Calculated properties

With r2SCAN, we obtain for monoclinic Sc4V23PdGe24 (C2, #5) a shear modulus of elasticity of 100 GPa and a Young's modulus of 242 GPa. Calculations on trigonal Er2CuGa3 (P3m1, #156) with r2SCAN yield a shear modulus of elasticity of 63 GPa and a Young's modulus of 152 GPa. Calculations on tetragonal ThGeTe (I4/mmm, #139) with r2SCAN+rVV10 yield a shear modulus of elasticity of 48 GPa and a Young's modulus of 121 GPa. With r2SCAN, we obtain for tetragonal TiSn2O6 (P-421m, #113) a shear modulus of elasticity of 103 GPa and a Young's modulus of 266 GPa. Calculations on Fe7Al (I4/mmm) with r2SCAN yield a shear modulus of elasticity of 68 GPa and a Young's modulus of 180 GPa. With r2SCAN, we obtain for EuIrGa3 (Pm-3m) a shear modulus of elasticity of 65 GPa and a Young's modulus of 162 GPa. With r2SCAN, we obtain for hexagonal MgPt2Ge (P63/mmc, #194) a shear modulus of elasticity of 47 GPa and a Young's modulus of 127 GPa. With r2SCAN, we obtain for orthorhombic La2Pd4Al3 (Cmce, #64) a shear modulus of elasticity of 31 GPa and a Young's modulus of 84 GPa.